DFT results

Task: estimate the r2SCAN on HSE06 geometries result for Ga on N's site in wurtzite GaN in P63mc (charge +3, spin 1/2, about Cs symmetry, nucleus: Ga with 3 N at 1.85 to 1.99 Å and 1 Ga at 2.39 Å, 2.39 Å from the atom with the most spin, mean of 2 alike) (remark: this charge is never the stable one; the isotropic part lacks core polarization; in a test radical the isotropic part was over 25% off the all-electron value).
Answer: Fermi contact term for ⁶⁹Ga 56.4 MHz and Ga-69 dipolar hyperfine constant A_dip (A∥ = A_iso + 2A_dip) 17.9 MHz

Q: What does rev-vdW-DF2 give for an ordered monolayer of the thiol C12H10S (R-SH → RS* + ½ H2, R = biphenyl-4-yl) on bare (100) surface of TiN (molecules packed at 4.48 per nm², 2 to a cell) (remark: this kind of calculation missed its lab check; such changes were mostly too negative)?
A: The ΔΦ is 0.64 eV.

Q: What does r2SCAN with semicore states give for an In atom (bonded to 5 O at 2.02 to 2.27 Å) in amorphous In-Ga-Zn oxide (In:Ga:Zn = 2:1:2) (defect-free, quenched sample 3) (remark: such values missed their lab check, which had only other elements; a learned potential made the glass; the sign means little, as η is near 1)?
A: The ¹¹⁵In quadrupolar coupling constant C_Q is -213 MHz.

Q: What does ωB97M-V//ωB97X-D3(BJ) give for gaseous GeMe(OMe)2 (name: dimethoxo(methyl)germanium)?
A: The Ge 4p character of the orbital vacated on vertical ionization is 37 %, the O 2p character of the orbital vacated on vertical ionization is 24 %, the Ge 4s character of the orbital vacated on vertical ionization is 18 %, the C 2p character of the orbital vacated on vertical ionization is 10 %, the H 1s character of the orbital vacated on vertical ionization is 4 % and the fraction of the vertically ionized orbital outside the occupied free-atom shells is 5 %.

Q: What does RPBE//r2SCAN+rVV10 give for the reaction HfCp(NMe2)3 → C11H22HfN3* + H* (by C-H scission; HfCp(NMe2)3 = (cyclopentadienyl)tris(dimethylamido)hafnium) on Ru(0001), with a full layer of H in fcc hollows (1.01 nm² cell) (remark: not checked against measurements)?
A: The ΔE, separated reactants → adsorbed products, annealed surface is 1.76 eV.

Q: What does RPBE on rescaled r2SCAN geometries give for a free-standing (110) slab, 1.21 nm thick, of NiAl (nickel monoaluminide) in Pm-3m (slab of 6 atomic layers, ordered H adlayer (8.6 atoms/nm²) on the top surface, 300 K, transport along [001]) (remark: not checked against measurements)?
A: The width-normalized ballistic conductance is 12.4 G₀/nm, the conductance per unit cross-section in the ballistic limit is 0.776 ×10¹⁵ S/m², the (G_bal/A)/(G_bal/A)_bulk is 0.804, the bulk-normalized conductivity (CRTA, same τ as bulk) is 0.610 and the ballistic conductance relative to the clean film along the same crystal direction is 0.797.

Q: What does r2SCAN on HSE06 geometries give for Ti on Si's site next to a vacancy of N in beta-Si3N4 in P63/m (charge 0, spin 1/2, on the N site with 3 Si at a mean 1.73 Å, about Cs symmetry, nucleus: Ti with 4 N at 1.91 to 2.75 Å, part of the defect and with the most spin) (remark: transition-metal guests' couplings missed their lab check; the orbital term is left out, and may be large; in a test radical the isotropic part was over 25% off the all-electron value)?
A: The A_dip(⁴⁷Ti) (A∥ = A_iso + 2A_dip) is -7.77 MHz.

Task: estimate the PBEsol + defect scattering theory result for a substitutional Hf atom in Rh (rhodium metal) in Fm-3m.
Answer: Δρ0/c in the dilute limit 2.66 μΩ cm per at.%

Task: estimate the HSE06 hybrid DFT result for F substituting for O complexed with Li substituting for Zn in InGaZnO4 (IGZO) in P2/m (Ga and Zn ordered in rows, charge +1, spin 1/2, on the O site with 3 In and 1 Zn at a mean 2.12 Å, about Cs symmetry, nucleus: In with 6 O at 2.14 to 2.24 Å, 4.58 Å from the atom with the most spin, mean of 2 alike) (remark: the sign means little, as η is near 1).
Answer: CQ(¹¹⁵In) 164 MHz and electric field gradient asymmetry parameter 0.94

Q: What does DFT (PBEsol) give for perovskite BaTiO3:Hf (2 Hf_Ti per 8 f.u.) (one quasi-random cell, stress-free, space group Cm, pseudocubic axes a ≤ b ≤ c, single domain at 0 K and fixed strain) (remark: the same calculation in r2SCAN+rVV10 missed its lab check; the cell is polar, so this may be a frozen ferroelectric's response)?
A: The εr along b between E = −1 and +1 MV/cm is 52.7, the change in b-axis polarization from 0 to 1 MV/cm, for the stiffer sign of the field is 3.97 μC/cm², the energy-storage density W at E = 1 MV/cm (E ∥ b, stiffer polarity) is 1.93 J/cm³, the b-axis polarization induced by a 1 MV/cm field of the softer polarity is 5.19 μC/cm² and the stored energy density U under an electric field of 1 MV/cm in the more polarizable sense along b is 2.77 J/cm³.

Q: What does r2SCAN+rVV10 give for an O atom (bonded to N, and to Ir of the surface) of intact adsorbed N2O on bare Ir(111) (coverage 0.98 per nm²) (remark: at best metastable, as a reacted form is lower)?
A: The bond length d(O-N) is 1.34 Å, the bond length between adsorbate O and surface Ir is 2.04 Å and the height h above the top non-H atom of the adsorbate-free slab is 2.1 Å.

Q: What does rev-vdW-DF2 give for AlH(CH3)2I adsorbed on Al-terminated Al3Ta(110)?
A: The shortest H-Al distance (adsorbate H, surface Al) is 1.73 Å, the shortest I-Al distance (adsorbate I, surface Al) is 2.84 Å, the intra-adsorbate Al–C bond length is 1.96 Å, the intra-adsorbate Al–H bond length is 1.71 Å and the intra-adsorbate Al–I bond length is 2.70 Å.

Task: estimate the ωB97M-V/SMD//B3LYP-D4 result for the aqueous cleavage of the Zr-N bond of Zr(OH)3-NH2 (a cluster model of the oxidised surface of a nitride of Zr) by HF (3 further explicit waters, etchant at 1 mol/L, a path on which the metal first binds the new group) (remark: this method missed its lab check; the metal has fewer neighbors than in many solids, so may react far more easily than its film; the metal may hold too few waters; ωB97M-V's barriers on metals are below measured ones).
Answer: activation free energy at 25 °C (largest rise from the reactants or any earlier minimum) 49.7 kJ/mol and base-10 logarithm of the per-bond Eyring rate in s⁻¹ at 25 °C and an etchant concentration of 1 mol L⁻¹ 4.1

Task: estimate the ωB97M-V//ωB97X-D3(BJ) result for the gas-phase DI channel e⁻ + SnFBr → 2e⁻ + SnBr⁺ + F (remark: not checked against measurements).
Answer: thermochemical threshold Eth(0 K) 12.12 eV

Q: What does rev-vdW-DF2//r2SCAN+rVV10 give for the ligand transfer F* + SiCl2(CH3)2 → Cl* + SiFCl(CH3)2, which hands Cl to a top Hf atom (originally bonded to 5 F and 3 O) on F-covered monoclinic HfO2(-111), 18.3 F atoms/nm² (1.31 nm² slab cell) (remark: not checked against measurements; the starting site has a lower form; the surface is metastable, as it has a lower form)?
A: The binding energy of the reactant on the surface before reaction (negative if bound) is -0.44 eV and the E(adsorbed products) − E(separated reactants) is 0.84 eV.

Q: What does r2SCAN+rVV10//rev-vdW-DF2 give for B20 CoSi in P213 (remark: not checked against measurements)?
A: The harmonic ΔG of formation at 200 °C is -0.500 eV/atom, the harmonic ΔG of formation at 300 °C is -0.498 eV/atom and the harmonic ΔG of formation at 400 °C is -0.496 eV/atom.

Task: estimate the r2SCAN+rVV10 result for one S atom on free-standing graphene with a six-atom hole (one ring) whose 6 rim atoms are replaced by N (remark: not checked against measurements; roughly relaxed, and needn't be a minimum or a saddle).
Answer: energy relative to the free atom (held at the neck of the widest channel) -0.50 eV

Task: estimate the DFT (PBEsol) result for an unsupported Ø 0.46 nm nanowire with [110] axial orientation, made of CoAl (cobalt aluminide) in Pm-3m (6 atoms/cell, cell formula Al3Co3) (remark: partly reconstructed from the ideal cut).
Answer: maximum atomic magnetic moment 1.59 Bohr magnetons, minimum local magnetic moment (negative if antiparallel to the largest) -0.03 Bohr magnetons and signed sum of atomic magnetic moments in the 6-atom cell 3.03 Bohr magnetons

Task: estimate the rev-vdW-DF2 result for the reaction SiH2OH* → SiHOH* + H* on Ru/Si-terminated CsCl-type RuSi(110) (remark: not checked against measurements).
Answer: ΔrE for separately adsorbed species 0.21 eV

Task: estimate the r2SCAN+rVV10 result for Cu_4/InP(110) (clean surface) (prior to any reaction with the substrate) (remark: this method missed its lab check; an atom lies within the surface; rests on an intact structure that is metastable against reacting with the surface).
Answer: energy of the heaped or upright form less the flat-lying form -0.35 eV

Task: estimate the B3LYP-D4/C-PCM with no outer waters result for the aqueous [NbO(OH)4(H2O)]⁻ ion (S = 0 state in a distorted octahedral environment).
Answer: maximum harmonic frequency ω_max 3842 cm-1

Task: estimate the r2SCAN meta-GGA result for Cl occupying Ti sites at the (131) twin plane in C54 TiSi2 (2.74 solute atoms nm⁻², cell setting with a shortest and c longest) (remark: the solute changed the boundary's structure).
Answer: shortest Cl–Ti interatomic distance 2.37 Å, shortest Cl–Si interatomic distance 2.45 Å, Bader charge qB of the Cl impurity -0.81 e and segregation-induced normal expansion of the grain boundary, relative to the undecorated boundary 0.34 Å

Q: What does optB88-vdW//r2SCAN+rVV10 give for the reaction HfCl4 → HfCl3* + Cl* on clean Cu(100) (in-plane cell area 1.01 nm²) (remark: not checked against measurements)?
A: The adsorbed-product state energy with respect to the isolated reactants is -0.94 eV.

Task: estimate the r2SCAN on r2SCAN+rVV10 geometries result for a freestanding Hf0.5Zr0.5O2 membrane with (111) faces and 5 cation layers, derived from the polar oIII polymorph (Pca2_1) (c as the polar axis, Hf layers alternating with Zr layers, each surface carrying 1 adsorbed HF per 45 Å²) (remark: not checked against measurements; includes the effect of the field from its faces' net charge).
Answer: slab energy in excess of the bulk crystal and free HF at 0 K, divided by the total area of both surfaces 0.650 J/m2, formation energy relative to monoclinic P21/c bulk and gas-phase HF at 0 K 238.9 meV per cation and ΔE_ads per HF vs. the bare slab (exothermic if negative) -2.162 eV

Task: estimate the r2SCAN molecular dynamics result for the recoil ejection of SiF from the surface of HF/Si(100) at a coverage of 3.4 HF per nm² (starting from the clean p(2×2) buckled-dimer surface) (1.18 nm² cell, 0 K, one simulation of a 8.667 eV kick along the outward normal to the whole SiF unit, which is anchored by 3 Si-Si bonds and whose Si sits 1.51 Å below the top atom).
Answer: potential energy change at 100.3 fs 6.65 eV, potential energy change at 127.3 fs 6.84 eV and potential energy change at 158.8 fs 6.84 eV

Q: What does DFT (PBEsol) give for ZrO2 in space group Pca2₁ (No. 29) ((101) film, +2% biaxial strain, single domain, axis 1 = long axis, axis 3 ∥ P (fluorite reference)) (remark: not checked against measurements)?
A: The out-of-plane d33,f of a substrate-clamped film is -2.70 pm/V.

Q: What does transition-state theory on r2SCAN+rVV10 (no better than guessing on published processes) give for the initial uptake of bis(ethylbenzene)molybdenum after the inhibitor bis(dimethylamino)dimethylsilane (100 Pa; a layer with a one-molecule gap in each cell wherever it stays) on clean Mo(110) vs. a-Si3N4, σ(NH2) = 4.3 nm⁻², σ(NH) = 4.3 nm⁻² (precursor pressure of 10 Pa) (remark: this method missed its lab check on sticking probabilities; first steps on ideal surfaces, not a film's selectivity; one patch of a glass that a learned potential made; the slab has a lower form; this approach missed its lab check on selectivity; uptake on Mo(110) may be too high; uptake on Si3N4 is rough)?
A: The lg of the substrate-to-substrate uptake rate ratio, Mo(110) divided by Si3N4, T = 150 °C is 18.2, the lg of the substrate-to-substrate uptake rate ratio, Mo(110) divided by Si3N4, T = 250 °C is 16.1 and the lg of the substrate-to-substrate uptake rate ratio, Mo(110) divided by Si3N4, T = 350 °C is 14.6.

Task: estimate the r2SCAN meta-GGA result for the hcp Ru(0001) / 7 atomic planes of N-terminated rock-salt TiN(111) / CsCl-type RuAl(110) junction (bottom-up layer order, 12:10:6 surface meshes in the common cell, largest strain 3.8%, in-plane misorientation of close-packed rows 27° between layers 1 and 2 and 21° between layers 2 and 3) (remark: an idealized interface).
Answer: net Bader charge per unit area of the lower Ru 5.0 e/nm², net charge per unit area of the TiN from Bader analysis -13.2 e/nm² and net Bader charge per area σ_Bader of the upper RuAl 8.1 e/nm²

Q: What does PBEsol + dilute-defect thermodynamics give for a native Mo interstitial in Mo-Al compound Mo3Al in Pm-3n (remark: not checked against measurements; may not be converged with the cell's size)?
A: The effective defect formation energy in the stoichiometric compound at low temperature is 7.82 eV.

Q: What does ωB97X-D3(BJ) give for gaseous Me2C=CH2 (name: isobutene)?
A: The ZPVE is 2.956 eV.

Q: What does r2SCAN meta-GGA give for the 13 O atoms (those within 4 Å of the defect) at an O vacancy holding one H (charge +1; as H on metal; the missing O was bonded to 2 In, 1 Ga and 1 Zn; nearest metals In at 1.8 Å, Zn at 2.2 Å, Ga at 2.2 Å, In at 2.5 Å and Zn at 3.4 Å) in a-In–Ga–Zn–O with cation ratio In:Ga:Zn = 1:3:6 (remark: not checked against measurements; a learned potential made the glass; includes a lasting rearrangement of the glass; without the cell's charged background, about 0.2 eV higher per unit of positive charge)?
A: The average initial-state O 1s core-level binding energy shift relative to the same atoms in the defect-free structure is 0.16 eV.

Q: What does r2SCAN+rVV10 give for wurtzite Al0.75Sc0.25N with 2.08% Mg and 2.08% Hf on the cation sublattice (stress-free, Al34Sc12HfMgN48 SQS supercell, one configuration)?
A: The mean net Bader charge of Al is 2.49 e, the mean net Bader charge of Sc is 1.89 e, the mean net Bader charge of Mg is 1.69 e, the mean net Bader charge of Hf is 2.35 e and the mean net Bader charge of N is -2.32 e.